First-principles data

Within HSE06 (partly with r²SCAN force constants) + T-matrix and Boltzmann transport, Be substituting for C (BeC) in 4H-SiC (4H polytype, quasi-cubic (k) C site, charge +4, Be relaxed off the site, like an interstitial beside a vacancy, no free-carrier scattering, 1e20 defects/cm³) (remark: the same calculation in r2SCAN missed its lab check on dopants that give free carriers; the defect's scattering is probably a little low; from a small supercell, whose images affect the defect strongly) is found to have an average phonon-defect scattering rate at 2 THz due to force-constant changes only of 0.28 ns⁻¹, an average phonon-defect scattering rate at 3 THz due to force-constant changes only of 2.0 ns⁻¹, an average phonon-defect scattering rate at 4 THz due to force-constant changes only of 42 ns⁻¹, an average phonon-defect scattering rate at 6 THz due to force-constant changes only of 210 ns⁻¹, an average phonon-defect scattering rate at 8 THz due to force-constant changes only of 130 ns⁻¹ and an average phonon-defect scattering rate at 12 THz due to force-constant changes only of 170 ns⁻¹.

C substituting for Ga (CGa) in cubic GaP (charge -1, C relaxed off the site, no free-carrier scattering, 1e20 defects/cm³) was studied in HSE06 (partly with r²SCAN force constants) + T-matrix and Boltzmann transport (remark: the same calculation in r2SCAN missed its lab check on dopants that give free carriers; the defect's scattering is probably a little low; from a small supercell, whose images affect the defect strongly), where its average phonon-defect scattering rate at 0.5 THz due to force-constant changes only equals 0.014 ns⁻¹, its average phonon-defect scattering rate at 1 THz due to force-constant changes only equals 0.29 ns⁻¹, its average phonon-defect scattering rate at 1.5 THz due to force-constant changes only equals 2.4 ns⁻¹, its average phonon-defect scattering rate at 2 THz due to force-constant changes only equals 18 ns⁻¹ and its average phonon-defect scattering rate at 3 THz due to force-constant changes only equals 55 ns⁻¹.